Calculated properties

Within r²SCAN with spin–orbit coupling, OsSbSe (P21/c) is found to have a r2SCAN gap with the coupling of 1.12 eV. Bi<sub>5</sub>Co<sub>5</sub>Nb<sub>4</sub> (I-4) was studied in r²SCAN with spin–orbit coupling, where its r2SCAN gap with the coupling equals 1.02 eV. Within r²SCAN with spin–orbit coupling, BaSrAgBi (F-43m) is found to have a r2SCAN gap with the coupling of 0.16 eV. Within r²SCAN with spin–orbit coupling, CdTl<sub>2</sub>RbF<sub>5</sub> (Immm) is found to have a r2SCAN gap with the coupling of 3.57 eV. Within r²SCAN with spin–orbit coupling, HfAg<sub>3</sub>Y<sub>3</sub>Se<sub>8</sub> (R-3m) is found to have a r2SCAN gap with the coupling of 1.42 eV. Be3(PO4)2·2H2O (C2/c) was studied in r²SCAN with spin–orbit coupling, where its r2SCAN gap with the coupling equals 6.69 eV. Within r²SCAN with spin–orbit coupling, SnPdCa<sub>2</sub>O<sub>6</sub> (P2<sub>1</sub>/c) is found to have a r2SCAN gap with the coupling of 1.31 eV. C<sub>12</sub>H<sub>8</sub>O<sub>14</sub>Sr<sub>2</sub> (P-1) was studied in r²SCAN with spin–orbit coupling, where its r2SCAN gap with the coupling equals 2.90 eV. Within r²SCAN with spin–orbit coupling, Na2PbP2O7 (P-1) is found to have a r2SCAN gap with the coupling of 4.49 eV. Within r²SCAN with spin–orbit coupling, PdTlCsCl<sub>4</sub> (Pmmm) is found to have a r2SCAN gap with the coupling of 1.64 eV. Within r²SCAN with spin–orbit coupling, Rb2BiScTe4 (P2/m) is found to have a r2SCAN gap with the coupling of 1.16 eV. Within r²SCAN with spin–orbit coupling, RbTa<sub>3</sub>O<sub>12</sub>Se<sub>2</sub> (P-3m1) is found to have a r2SCAN gap with the coupling of 3.08 eV.